Ir6Hf5Mg in No. 71 / r²SCAN / NN Hf–Ir separation 2.77 Å / NN Mg–Ir separation 2.84 Å
Ac4N2Te2S in C2/m / r2SCAN+rVV10 / NN Ac–N separation 2.32 Å / NN Ac–S separation 3.03 Å / NN Ac–Te separation 3.49 Å
V2Mn3Ca2Ba7O20 in No. 166 / r2SCAN+U / NN V–O separation 1.68 Å / NN Mn–O separation 1.85 Å / NN Ca–O separation 2.18 Å / NN Ba–O separation 2.67 Å
C18H30CoN8O10 in No. 2 / r2SCAN+rVV10 / NN O–H separation 0.98 Å / NN N–H separation 1.01 Å / NN C–H separation 1.08 Å / NN C–O separation 1.26 Å / NN C–N separation 1.28 Å / nearest-neighbour C–C distance 1.39 Å
CuCo2V in No. 225 / r²SCAN / NN Co–Cu separation 2.46 Å / NN V–Co separation 2.46 Å
AuSc4PSe2 in No. 10 / r²SCAN / NN Sc–P separation 2.65 Å / NN Sc–Se separation 2.72 Å / NN Sc–Au separation 2.73 Å
SnCuGd3S7 in No. 173 / r²SCAN / NN Cu–S separation 2.22 Å / NN Sn–S separation 2.38 Å / NN Gd–S separation 2.75 Å
ordered Ba0.1Sr0.4Ca0.5 in No. 123 / r²SCAN / NN Sr–Ca separation 4.11 Å / nearest-neighbour Ba–Ba distance 4.16 Å
lithium indium diselenide in No. 166 / r²SCAN / NN In–Se separation 2.76 Å / NN Li–Se separation 2.82 Å
BaGeSiS4 in No. 11 / r2SCAN+rVV10 / NN Si–S separation 2.09 Å / NN Ge–S separation 2.38 Å / NN Ba–S separation 3.12 Å
BiSr4At5 in No. 12 / r2SCAN+rVV10 / NN Sr–Bi separation 3.27 Å / NN Sr–At separation 3.37 Å
Rb2KLiBr4 in Imma / r2SCAN+rVV10 / NN Li–Br separation 2.89 Å / NN K–Br separation 3.18 Å / NN Rb–Br separation 3.28 Å
CoYKBr6 in No. 5 / r2SCAN+U+rVV10 / NN Co–Br separation 2.62 Å / NN Y–Br separation 2.79 Å / NN K–Br separation 3.22 Å
Na3Tl3OsO8 in C2/m / r²SCAN / NN Os–O separation 1.89 Å / NN Tl–O separation 2.12 Å / NN Na–O separation 2.36 Å
UPbF6 in No. 67 / r2SCAN+U / NN U–F separation 2.21 Å / NN Pb–F separation 2.44 Å
CsBePaS4 in P21/m / r2SCAN+rVV10 / NN Be–S separation 2.08 Å / NN Pa–S separation 2.60 Å / NN Cs–S separation 3.36 Å
LiInCr4O8 in F-43m / r2SCAN+U / NN Cr–O separation 1.97 Å / NN Li–O separation 2.01 Å / NN In–O separation 2.04 Å
Ba3Ca7 in C2/m / r²SCAN / nearest-neighbour Ca–Ca distance 3.89 Å / NN Ba–Ca separation 3.96 Å
La2Sn3Bi3 in Pmmm / r2SCAN+rVV10 / NN Sn–Bi separation 3.38 Å / NN La–Sn separation 3.39 Å
CaAg2PbCl8 in P2/m / r2SCAN+rVV10 / NN Ag–Cl separation 2.59 Å / NN Pb–Cl separation 2.67 Å / NN Ca–Cl separation 2.70 Å
Pd2Ni2Hf3As4 in No. 6 / r²SCAN / NN Ni–As separation 2.34 Å / NN Pd–As separation 2.51 Å / NN Hf–As separation 2.64 Å
VLiNa2O4 in No. 31 / r²SCAN / NN V–O separation 1.70 Å / NN Li–O separation 1.92 Å / NN Na–O separation 2.24 Å
Ca2Mg3Cu2 in Cmmm / r²SCAN / nearest-neighbour Cu–Cu distance 2.48 Å / NN Ca–Cu separation 2.94 Å / NN Mg–Cu separation 2.99 Å / nearest-neighbour Mg–Mg distance 3.22 Å
NpCeK2Te4 in No. 10 / r2SCAN+rVV10 / NN Np–Te separation 3.18 Å / NN Ce–Te separation 3.20 Å / NN K–Te separation 3.50 Å
Rh2AgZn9 in P4/mmm / r²SCAN / NN Rh–Zn separation 2.64 Å / nearest-neighbour Zn–Zn distance 2.64 Å / NN Ag–Zn separation 2.69 Å
MoNb4Zr in No. 12 / r²SCAN / NN Nb–Mo separation 2.78 Å / nearest-neighbour Nb–Nb distance 2.80 Å / NN Zr–Mo separation 2.80 Å
Pd14NbZr in No. 123 / r²SCAN / NN Nb–Pd separation 2.75 Å / nearest-neighbour Pd–Pd distance 2.76 Å / NN Zr–Pd separation 2.77 Å
TiMg14Ca in No. 6 / r²SCAN / nearest-neighbour Mg–Mg distance 3.05 Å / NN Mg–Ti separation 3.07 Å / NN Ca–Ti separation 3.13 Å
Cu9P8O32 in No. 2 / r²SCAN / NN P–O separation 1.50 Å / NN Cu–O separation 1.82 Å
Ba3Eu2MoO9 in C2/m / r²SCAN / NN Mo–O separation 1.91 Å / NN Eu–O separation 2.19 Å / NN Ba–O separation 2.77 Å
AuFeCl5 in No. 2 / r2SCAN+U+rVV10 / NN Fe–Cl separation 2.15 Å / NN Au–Cl separation 2.34 Å
Ga4AgPt3Sr2 in No. 115 / r²SCAN / NN Pt–Ga separation 2.51 Å / NN Ag–Ga separation 2.58 Å / NN Sr–Ga separation 3.37 Å